Computed values

crystal, symmetry, functional, result
ZrIrCuIn, "F-43m, #216", PBEsol, lowest optical-branch frequency at the BZ center (negative for an imaginary mode) 89.40 cm^-1
AuAg, "C2/m, #12", HSE06, calculated bandgap 0.00 eV